Calculated properties

r²SCAN+rVV10 predicts that ZnF₂·2H₂O [C2/m, #12] has a field gradient Vzz (F) of -3.80 ×10²¹ V/m² and a field gradient's asymmetry (F) of 0.80. r2SCAN predicts that PbBeSi₂O₆ [C2/c, #15] has a field gradient Vzz (Pb) of 34.7 ×10²¹ V/m², a field gradient's asymmetry (Pb) of 0.16, a field gradient Vzz (Be) of -0.177 ×10²¹ V/m², a field gradient's asymmetry (Be) of 0.08, a quadrupole coupling size (Be) of 0.227 MHz and a highest NQR line (Be) of 0.114 MHz. r2SCAN gives V₆CrFe [Cmmm, #65] a field gradient Vzz (Cr) of 3.50 ×10²¹ V/m², a field gradient's asymmetry (Cr) of 0.07, a quadrupole coupling size (Cr) of 12.7 MHz, a highest NQR line (Cr) of 6.35 MHz, a field gradient Vzz (Fe) of 0.84 ×10²¹ V/m² and a field gradient's asymmetry (Fe) of 0.73. r2SCAN predicts that Ca₃Cu₂Ga₃ [Cmcm, #63] has a field gradient Vzz (Cu) of 2.75 ×10²¹ V/m², a field gradient's asymmetry (Cu) of 0.28, a quadrupole coupling size (Cu) of 14.6 MHz and a highest NQR line (Cu) of 7.40 MHz. r²SCAN+rVV10 predicts that Cs₈As₂Se [Immm, #71] has a field gradient Vzz (As) of -4.25 ×10²¹ V/m², a field gradient's asymmetry (As) of 0.11, a quadrupole coupling size (As) of 31.9 MHz, a highest NQR line (As) of 16.0 MHz, a field gradient Vzz (Se) of 5.86 ×10²¹ V/m² and a field gradient's asymmetry (Se) of 0.09. r²SCAN+rVV10 gives C₁₂H₂₈N₆NiS₂ [P1̄, #2] a field gradient Vzz (Ni) of 7.80 ×10²¹ V/m², a field gradient's asymmetry (Ni) of 0.51, a quadrupole coupling size (Ni) of 30.6 MHz, a highest NQR line (Ni) of 15.9 MHz, a field gradient Vzz (S) of 21.3 ×10²¹ V/m² and a field gradient's asymmetry (S) of 0.09. r2SCAN predicts that EuRh2P2 [I4/mmm] has a field gradient Vzz (P) of 5.19 ×10²¹ V/m² and a field gradient's asymmetry (P) of 0.00. r2SCAN gives SrCaPt₄ [F4̄3m, #216] a field gradient Vzz (Sr) of 0.00 ×10²¹ V/m² and a field gradient Vzz (Ca) of 0.00 ×10²¹ V/m². r²SCAN+rVV10 gives Rb₂NaTl₃Cl₆ [C2/m, #12] a field gradient Vzz (Rb) of 1.53 ×10²¹ V/m², a field gradient's asymmetry (Rb) of 0.74, a quadrupole coupling size (Rb) of 4.94 MHz, a highest NQR line (Rb) of 2.69 MHz, a field gradient Vzz (Na) of 0.50 ×10²¹ V/m² and a field gradient's asymmetry (Na) of 0.31. r²SCAN+U+rVV10 predicts that K₂CuMnCl₅ [Cmc2₁, #36] has a field gradient Vzz (Cu) of 8.25 ×10²¹ V/m², a field gradient's asymmetry (Cu) of 0.24, a quadrupole coupling size (Cu) of 43.9 MHz, a highest NQR line (Cu) of 22.2 MHz, a field gradient Vzz (Mn) of -2.35 ×10²¹ V/m² and a field gradient's asymmetry (Mn) of 0.89. r2SCAN predicts that YRuRh [Imma] has a field gradient Vzz (Y) of -2.22 ×10²¹ V/m², a field gradient's asymmetry (Y) of 0.63, a field gradient Vzz (Ru) of 9.40 ×10²¹ V/m², a field gradient's asymmetry (Ru) of 0.45, a quadrupole coupling size (Ru) of 105 MHz and a highest NQR line (Ru) of 30.2 MHz. r²SCAN+rVV10 predicts that AgHg₂InSe₄ [I4̄2m, #121] has a field gradient Vzz (Ag) of 2.38 ×10²¹ V/m², a field gradient's asymmetry (Ag) of 0.00, a field gradient Vzz (In) of 0.11 ×10²¹ V/m², a field gradient's asymmetry (In) of 0.00, a quadrupole coupling size (In) of 2.14 MHz and a highest NQR line (In) of 0.356 MHz. r²SCAN+rVV10 gives Na₂LiInSb₂ [Ibam, #72] a field gradient Vzz (Sb) of -23.0 ×10²¹ V/m², a field gradient's asymmetry (Sb) of 0.13, a quadrupole coupling size (Sb) of 301 MHz and a highest NQR line (Sb) of 90.1 MHz. r2SCAN gives Sr₂Pt₄ZnAs₃ [P4̄m2, #115] a field gradient Vzz (Sr) of -0.46 ×10²¹ V/m², a field gradient's asymmetry (Sr) of 0.48, a quadrupole coupling size (Sr) of 3.39 MHz, a highest NQR line (Sr) of 0.554 MHz, a field gradient Vzz (Zn) of 2.58 ×10²¹ V/m² and a field gradient's asymmetry (Zn) of 0.00. r2SCAN predicts that BaMg₄Pd [Pmma, #51] has a field gradient Vzz (Ba) of -3.75 ×10²¹ V/m², a field gradient's asymmetry (Ba) of 0.31, a quadrupole coupling size (Ba) of 21.4 MHz, a highest NQR line (Ba) of 10.9 MHz, a field gradient Vzz (Pd) of 4.16 ×10²¹ V/m² and a field gradient's asymmetry (Pd) of 0.91. r2SCAN gives Ti8In4BN3 [P-3m1] a field gradient Vzz (B) of 0.12 ×10²¹ V/m², a field gradient's asymmetry (B) of 0.00, a quadrupole coupling size (B) of 0.114 MHz and a highest NQR line (B) of 0.057 MHz. r²SCAN+rVV10 predicts that Pd(AsF₆)Cl [P1, #1] has a field gradient Vzz (As) of 13.3 ×10²¹ V/m², a field gradient's asymmetry (As) of 0.10, a quadrupole coupling size (As) of 100 MHz, a highest NQR line (As) of 50.2 MHz, a field gradient Vzz (Cl) of 26.6 ×10²¹ V/m² and a field gradient's asymmetry (Cl) of 0.75. r2SCAN gives Ca₃Zn₄Sn₄ [Immm, #71] a field gradient Vzz (Zn) of 2.33 ×10²¹ V/m², a field gradient's asymmetry (Zn) of 0.99, a quadrupole coupling size (Zn) of 6.87 MHz and a highest NQR line (Zn) of 1.82 MHz. r²SCAN+rVV10 gives Rb₂GeCl₄F₂ [C2/m, #12] a field gradient Vzz (F) of 15.4 ×10²¹ V/m² and a field gradient's asymmetry (F) of 0.03. r2SCAN gives Pd₈GaSi₂ [C2/m, #12] a field gradient Vzz (Ga) of 4.55 ×10²¹ V/m², a field gradient's asymmetry (Ga) of 0.27, a quadrupole coupling size (Ga) of 18.8 MHz, a highest NQR line (Ga) of 9.52 MHz, a field gradient Vzz (Si) of -0.74 ×10²¹ V/m² and a field gradient's asymmetry (Si) of 0.71. r²SCAN+U gives CdInPuCl₆ [P3̄1c, #163] a field gradient Vzz (Cl) of -6.08 ×10²¹ V/m², a field gradient's asymmetry (Cl) of 0.56, a quadrupole coupling size (Cl) of 12.0 MHz and a highest NQR line (Cl) of 6.31 MHz. r2SCAN predicts that BaCu5As3 [Cmcm] has a field gradient Vzz (Ba) of 2.24 ×10²¹ V/m², a field gradient's asymmetry (Ba) of 0.71, a quadrupole coupling size (Ba) of 12.8 MHz and a highest NQR line (Ba) of 6.90 MHz. r²SCAN+rVV10 gives C14H12BBrF4O2 [P-1] a field gradient Vzz (B) of -0.094 ×10²¹ V/m², a field gradient's asymmetry (B) of 0.81, a quadrupole coupling size (B) of 0.093 MHz, a highest NQR line (B) of 0.051 MHz, a field gradient Vzz (Br) of -73.5 ×10²¹ V/m² and a field gradient's asymmetry (Br) of 0.52. r²SCAN+rVV10 predicts that HgGaAlSe₂S₂ [C2, #5] has a field gradient Vzz (Ga) of 1.74 ×10²¹ V/m², a field gradient's asymmetry (Ga) of 0.72, a quadrupole coupling size (Ga) of 7.20 MHz, a highest NQR line (Ga) of 3.90 MHz, a field gradient Vzz (Al) of -0.72 ×10²¹ V/m² and a field gradient's asymmetry (Al) of 0.97. r²SCAN+rVV10 gives AgAlP2S6 [C2] a field gradient Vzz (Ag) of -2.34 ×10²¹ V/m², a field gradient's asymmetry (Ag) of 0.23, a field gradient Vzz (Al) of -0.60 ×10²¹ V/m², a field gradient's asymmetry (Al) of 0.13, a quadrupole coupling size (Al) of 2.14 MHz and a highest NQR line (Al) of 0.640 MHz. r²SCAN+U predicts that RaFeRuO₆ [P312, #149] has a field gradient Vzz (Ra) of -30.9 ×10²¹ V/m², a field gradient's asymmetry (Ra) of 0.00, a field gradient Vzz (Fe) of 3.63 ×10²¹ V/m², a field gradient's asymmetry (Fe) of 0.00, a field gradient Vzz (Ru) of 3.99 ×10²¹ V/m² and a field gradient's asymmetry (Ru) of 0.00. r2SCAN predicts that La2IrPdAs2O2 [P-4m2] has a field gradient Vzz (La) of 7.48 ×10²¹ V/m², a field gradient's asymmetry (La) of 0.28, a quadrupole coupling size (La) of 37.2 MHz, a highest NQR line (La) of 7.92 MHz, a field gradient Vzz (As) of 2.56 ×10²¹ V/m² and a field gradient's asymmetry (As) of 0.93. r²SCAN+rVV10 predicts that CrRuSb6 [C2/m] has a field gradient Vzz (Cr) of 2.26 ×10²¹ V/m², a field gradient's asymmetry (Cr) of 0.26, a quadrupole coupling size (Cr) of 8.18 MHz, a highest NQR line (Cr) of 4.14 MHz, a field gradient Vzz (Ru) of 2.48 ×10²¹ V/m² and a field gradient's asymmetry (Ru) of 0.21. r2SCAN predicts that Ca3Zn9In2 [Immm] has a field gradient Vzz (In) of -5.81 ×10²¹ V/m², a field gradient's asymmetry (In) of 0.54, a quadrupole coupling size (In) of 109 MHz and a highest NQR line (In) of 17.7 MHz. r2SCAN gives Sr3Cu3Zn2 [Cmcm] a field gradient Vzz (Zn) of 5.42 ×10²¹ V/m², a field gradient's asymmetry (Zn) of 0.03, a quadrupole coupling size (Zn) of 16.0 MHz and a highest NQR line (Zn) of 4.80 MHz. r2SCAN gives LaMgCuGe2 [I-4m2] a field gradient Vzz (La) of 5.49 ×10²¹ V/m², a field gradient's asymmetry (La) of 0.00, a quadrupole coupling size (La) of 27.3 MHz, a highest NQR line (La) of 5.86 MHz, a field gradient Vzz (Mg) of -0.74 ×10²¹ V/m² and a field gradient's asymmetry (Mg) of 0.00. r²SCAN+rVV10 gives CoN2F2 [P-3m1] a field gradient Vzz (Co) of 9.10 ×10²¹ V/m², a field gradient's asymmetry (Co) of 0.01, a quadrupole coupling size (Co) of 92.4 MHz, a highest NQR line (Co) of 19.8 MHz, a field gradient Vzz (N) of -11.5 ×10²¹ V/m² and a field gradient's asymmetry (N) of 0.00.